When Li16Ta2ON8 (space group R-3) is calculated with r2SCAN meta-GGA (remark: without LO-TO splitting), the maximum zone-center phonon frequency (no LO-TO splitting) is 837 cm^-1.
When AcOBr (space group P4/nmm) is calculated with r2SCAN meta-GGA, the E_f is -3.3 eV/atom.
We ran HSE06 + SOC on holes in SrLaAgSeS2 (space group Cmcm) and found that its maximum S²σ/τ at 300 K is 7.9 ×10¹⁰ W/(m K² s), its maximum S²σ/τ at 600 K is 20 ×10¹⁰ W/(m K² s) and its maximum S²σ/τ at 900 K is 31 ×10¹⁰ W/(m K² s).
When Ca3MgSn2 (space group Ibam) (calculated at 600 K) is calculated with r2SCAN meta-GGA, the wavenumber below which vibrational modes carry 50% of the heat current is 42 cm^-1 and the wavenumber below which vibrational modes carry 90% of the heat current is 185 cm^-1.
When MgMnN2 (space group R-3m) is calculated with r2SCAN meta-GGA, the one-dimensional rms displacement of Mg atoms at 0 K is 0.047 Å, the one-dimensional rms displacement of Mn atoms at 0 K is 0.035 Å and the one-dimensional rms displacement of N atoms at 0 K is 0.049 Å.
When Yb2CuGe4O12 (space group P-1) (calculated at 300 K) is calculated with r2SCAN meta-GGA, the wavenumber below which vibrational modes carry 50% of the heat current is 52 cm^-1 and the wavenumber below which vibrational modes carry 90% of the heat current is 176 cm^-1.
We ran HSE06 + SOC on p-type carriers in C10H14CuIS2 (space group C2/m) (remark: The holes are so heavy that they may hop rather than move in bands, which the calculation assumes) and found that its thermopower S with 1e+18 carriers/cm³ at 600 K is 708 μV/K, its thermopower S with 1e+19 carriers/cm³ at 600 K is 509 μV/K, its thermopower S with 1e+20 carriers/cm³ at 600 K is 308 μV/K and its thermopower S with 1e+21 carriers/cm³ at 600 K is 86 μV/K.
We ran r²SCAN and r²SCAN+rVV10 on ZnInGaTe2Se2 (space group P1) (remark: signs depend on the cell's orientation) and found that its 21 component of the linear electro-optic tensor r is 0.64 pm/V, its 11 component of the linear electro-optic tensor r is -0.48 pm/V, its 53 component of the linear electro-optic tensor r is -0.46 pm/V, its 62 component of the linear electro-optic tensor r is 0.42 pm/V, its 12 component of the linear electro-optic tensor r is 0.37 pm/V and its 33 component of the linear electro-optic tensor r is 0.34 pm/V.